| compound | space group | case | method | surface energy [J/m²] |
|---|---|---|---|---|
| TaGeH(21-31) surface | P-6m2, #187 | - | r2SCAN | 1.92 |
| BaCeO3 | Pm-3m | (100) surface | r2SCAN | 0.78 |
| Pt8DyP2(001) slab | C2/m | - | r2SCAN | 1.15 |
| Sr<sub>5</sub>Ta<sub>4</sub>O<sub>15</sub>(01-13) surface | P-3m1, #164 | - | r2SCAN | 1.04 |
| CaNiZn | P-62m | (10-10) surface, no spin | r2SCAN | 0.99 |
| Cs4P2Se9 | C2/c | (021) surface | r²SCAN+rVV10 | 0.25 |
| ordered BeSnAs<sub>0.5</sub>P<sub>1.5</sub>(11-1) surface | C2, #5 | - | r²SCAN+rVV10 | 1.09 |
| Ni4Ge3Si | P21/m | (103) surface, no spin | r2SCAN | 1.66 |
| Ba<sub>2</sub>S(001) surface | P4/nmm, #129 | - | r2SCAN | 0.28 |
| Sr<sub>5</sub>Rh<sub>14</sub>B<sub>10</sub>(105) surface | Fmmm, #69 | - | r2SCAN | 1.72 |
| ordered Hg<sub>0.25</sub>Zn<sub>0.75</sub>Te(120) surface | Pmn2<sub>1</sub>, #31 | - | r2SCAN | 0.21 |
| YbSn3 | Pm-3m | (111) surface | r2SCAN | 0.53 |
| Tm<sub>5</sub>Al<sub>2</sub>O<sub>2</sub>(121) surface | Imma, #74 | - | r2SCAN | 1.08 |
| Ba<sub>3</sub>CaGa<sub>3</sub>(10-10) surface | P6<sub>3</sub>/mmc, #194 | - | r2SCAN | 0.53 |
| high-temperature clinoenstatite (MgSiO<sub>3</sub>) | - | (110)-oriented surface | r2SCAN | 1.05 |
| Y<sub>4</sub>Sb<sub>3</sub>Te(102) surface | Pmmm, #47 | - | PBEsol | 0.58 |